| Compound | Symmetry | Theory | net spin moment [μB/atom] |
|---|---|---|---|
| trigonal MgZnTeS | P3m1, No. 156 | DFT-r2SCAN | 0.0 |